BEEF-vdW predicts that PbY2Te4 (C2/m) has a hole mass (harmonic mean over directions) of 0.514 m_e.